First-principles data

We ran HSE06//r2SCAN+rVV10 on the reaction 1/2 H2(g) → H(surface) on Ge(110) terminated with 1 ML H (one per top Ge atom) and carrying an extra 1.5 H/nm² (1.36 nm² supercell) (remark: r2SCAN+rVV10 missed its lab check on metals; a rebuilt layer, which a real surface needn't reach) and found that its avg. reaction energy, zero to current coverage is 0.30 eV. When unsaturated Si bond on an Si atom bonded to one Ge, one O and one Si near the interface of HfO₂/SiO₂ on Si₀.₅Ge₀.₅(001) with the in-plane lattice constant of Si (0.4 Å into the Si0.5Ge0.5 from interface 4, the lower (001) face of Si0.5Ge0.5 against SiO2, total charge 0, reaction: Si-H + H2O → Si-OH + H2) is calculated with r2SCAN (remark: one path at one site in one model; the products have a lower arrangement; only H's modes are counted; not checked against measurements), the ΔZPE of the forward barrier for H is -0.151 eV, the zero-point vibrational energy (ZPVE) correction to the forward barrier height, deuterium case is -0.107 eV, the zero-point correction to the reverse barrier with hydrogen is -0.026 eV, the zero-point energy correction to the reverse barrier for deuterium is -0.019 eV, the ΔZPE of reaction for H is -0.125 eV and the difference in zero-point energy between products and reactants, with deuterium is -0.088 eV. When atomically adsorbed iodine on CH₂CHCH₂-covered NiSi₂(111) (Si-terminated, initial CH₂CHCH₂ coverage 5.2/nm²) (supercell area of 1.15 nm²) is calculated with rev-vdW-DF2 (remark: this method missed its lab check on clean surfaces; the surface itself rearranges; the layer has a lower arrangement that the search missed; the search may have missed a lower arrangement of the layer), the adsorption energy, with more negative values meaning stronger binding is -2.16 eV and the change in E_ads with respect to the pristine surface (positive = less strongly bound) is 0.36 eV. When the etch step (*Si)SiF3 + HF(g) + NH3(g) → *SiH + NH3(g) + SiF4(g) (HF breaking the last Si-Si back bond, with NH3 as the proton's relay; once the site has reacted with 2 HF) on (110)-oriented silicon in which every top surface atom carries one H atom (cell area 1.25 nm²) is calculated with HSE06-D3(BJ)//r2SCAN+rVV10 (remark: r2SCAN+rVV10 missed its lab check on barriers), the Ea (from the adsorbed state) is 0.59 eV. When a substitutional lanthanum impurity at the aluminum site (La_Al) in AlNTi₂ (P6₃/mmc, hexagonal) is calculated with r2SCAN (remark: not checked against measurements), the heat of solution of lanthanum (references: bulk La and bulk Al) is 3.01 eV. We ran detailed balance with unit sticking on rev-vdW-DF2 on CH3CH(CH3)NH2 adsorbed on Al-terminated NiAl(100) (remark: this method missed its lab check on binding energies) and found that its log10(k_des/s⁻¹) at 200 °C is 1.7, its log10(k_des/s⁻¹) at 300 °C is 4.3 and its log10(k_des/s⁻¹) at 400 °C is 6.1. We ran LAK on r2SCAN geometries on an H atom (of a hydroxyl; nearest O at 0.998 and 1.79 Å; its O has In at 2.12 Å (which has 6 O), In at 2.17 Å (6 O), In at 2.34 Å (6 O)) at interstitial H (charge +1; as a hydroxyl; nearest metals In at 2.4 Å, In at 2.4 Å, In at 2.7 Å, Ga at 2.7 Å and Ga at 2.9 Å) in In-Ga-O in the amorphous phase (In:Ga at. ratio 2:1) (remark: such values missed their lab check, which had only other elements; a learned potential made the glass) and found that its NQCC C_Q for ²H is 0.197 MHz and its electric-field-gradient (EFG) asymmetry η is 0.09. When vacancy-mediated osmium diffusion in titanium trialuminide (I4/mmm, tetragonal) (begun from Os on an Al site and an Al vacancy, lowest pair configuration with Os relocated to an Ti site) is calculated with r2SCAN (remark: not checked against measurements; activation energies built on it missed their lab check), the Em in the (001) plane is 1.76 eV, the upper limit on the migration energy for diffusion in all three dimensions is 2.17 eV and the maximum saddle-point energy of the dopant-moving jumps, with the lowest dopant–vacancy pair as zero is 1.76 eV.